Simulation summary

Formula	Space group	Case	Method	Remark	Result
chalcopyrite CdSnAs₂	-	Sn_Cd center	HSE06	further charges may be stable	transition level above valence band (+2/+1) 0.27 eV; transition level below conduction band (+2/+1) 0.01 eV; transition level above valence band (+1/0) 0.28 eV; transition level below conduction band (+1/0) 0.00 eV
CaYCuSe₂S(0 1 0) surface	Cmcm, no. 63	outermost layer Ca, subsurface 2 Se, from the bulk band edges	r²SCAN	-	ionization energy 3.58 eV
brownmillerite Ca₂Al₂O₅	-	V_Ca center	r2SCAN with HSE06 band edges	further charges may be stable	emission width at 300 K (electron capture at charge -1) 0.70 eV
SrIn(BF₄)F₂	P1, no. 1	-	r2SCAN+rVV10	-	calculated band gap 3.79 eV
nickel tin phosphide (Ni₂₁Sn₂P₆)	Fm3̄m, no. 225	-	r²SCAN	-	formation energy -0.40 eV/atom
rubidium iron sulfide (RbFeS₂)	Immm, no. 71	(0 1 0) facet, outermost layer S, subsurface Rb₂Fe₂S₂	r2SCAN+rVV10	-	moment within spheres of topmost atoms (Fe) 3.19 μB
AgGaP2Se6	P-31c	Br on Se's site, in the growth that favours it most	r2SCAN+rVV10 with HSE06 band edges	-	formation energy with Fermi level in mid gap 1.19 eV
C₁₄H₁₀MnN₆Ni	C2/m, no. 12	-	r2SCAN+rVV10	-	layer thickness between outermost nuclei 11.04 Å; layer spacing in the crystal 7.38 Å; shortest contact between layers 2.38 Å
Li3AlN2	Ia-3	N vacancy, site 8a at 0 0 0	DD-RSH-CAM	-	transition level above valence band (0/-1) 5.14 eV; transition level below conduction band (0/-1) 0.02 eV
SiSe2	P21/c	Si on Se's site, site 4e at 0.49 0.19 0.73	r2SCAN+rVV10 with HSE06 band edges	-	transition level above valence band (+2/+1) 0.06 eV; transition level below conduction band (+2/+1) 3.18 eV; transition level above valence band (+1/0) 0.95 eV; transition level below conduction band (+1/0) 2.29 eV; transition level above valence band (0/-1) 2.07 eV; transition level below conduction band (0/-1) 1.17 eV
Cs2NaCo(CN)6	P21/c	(001) surface, ending in N over half a plane of Cs and C, from the bulk band edges	HSE06	-	electron affinity 1.05 eV
m-ZrO₂	-	(Hf_Zr–C_O) defect complex	HSE06	-	transition level above valence band (+4/+3) 2.60 eV; transition level below conduction band (+4/+3) 2.61 eV; transition level above valence band (+3/+1) 2.94 eV; transition level below conduction band (+3/+1) 2.27 eV; transition level above valence band (+1/-2) 2.95 eV; transition level below conduction band (+1/-2) 2.25 eV